DFT results

Heusler GaMnCo2 (Fm-3m), gold at the manganese position (AuMn), 1 in every 8 substituted; DFT (PBEsol); substitution energy E_sub: 1.35 eV
Al4AsSb3 (I-42m), neutral aluminum vacancy (VAl) (site 2 of 2), 32-atom host supercell, chemical potentials taken from the elemental phases; r2SCAN meta-GGA; defect formation enthalpy ΔH_f: 3.17 eV
anticotunnite lithia, phosphorus at the oxygen position (PO), dopant: P, 25%; r2SCAN meta-GGA; lattice constant a: 5.302 Å; lattice constant b: 2.936 Å; lattice constant c: 7.371 Å; mean dopant–neighbour distance over the 7 closest atoms: 2.590 Å; relative change in mean atomic volume: 26.36 %
HfTaS2Te2 (P3m1), Br substituting for Te (next to 3 Ta), 12.5% Br; DFT-LDA; density of states within about 0.4 eV of the Fermi energy: 0.444 states/eV per atom
Y2RhAl4Ge2 (I4/mmm), (100) surface, 8.3 Å film; N12 (remark: doubtful: it includes the strain energy of another functional's geometry); specific surface energy: 1.52 J/m²
Nb4GaC2P (P-6m2); PET-OMAD-S (machine-learned potential); heat of formation: -0.74 eV atom⁻¹
Nb2Ti2CN3(110) slab (P4mm), 8.7 Å thick; N12 (remark: doubtful: it includes the strain energy of another functional's geometry); specific surface energy: 1.38 J/m²
Fe2Ge(110) slab (I4/mmm), 10.8 Å thick; HSE06 hybrid DFT; density of states within about 0.2 eV of the Fermi energy: 0.285 states/eV per atom; electron spin polarization in an energy window around E_F: 1.75 %; maximum local spin moment: 3.159 Bohr magnetons
HfSeTe (P-3m1), sheet, 5 layers; rev-vdW-DF2; density of states within about 0.2 eV of the Fermi energy: 0.218 states/eV per atom
Mo4W2Nb(100) slab (Fmmm), 6.3 Å thick; HSE06 hybrid DFT (remark: doubtful: it includes the strain energy of another functional's geometry); specific surface energy: 3.76 J/m²
Ga2Ni4La2Ca (C2/m); r2SCAN meta-GGA; density of states within about 0.2 eV of the Fermi energy: 0.612 states/eV per atom
Al12Mo2NbTi (I4/mmm), neutral niobium-on-aluminum antisite defect (NbAl) (next to 8 Al and 4 Mo), supercell size: 32 atoms; DFT (PBEsol); density of states within about 0.4 eV of the Fermi energy: 0.383 states/eV per atom
Sr2Bi2O2S3 (C2/m), (010) surface, 7.9 Å film; HISS; computed E_g: 3.18 eV
Rb5Cl4I (I4/mmm), (100) surface, 9.6 Å film; WC; ionization potential: 4.42 eV
Ga2PdRhLa (P4/nmm); PET-OMat-S (machine-learned potential); B_0: 99 GPa
Mo3TaS7Se (P3m1), chlorine at the selenium position (ClSe), 1 in every 4 substituted; HSE06+D3(BJ) (remark: doubtful: the cell isn't fully relaxed); density of states within about 0.4 eV of the Fermi energy: 0.215 states/eV per atom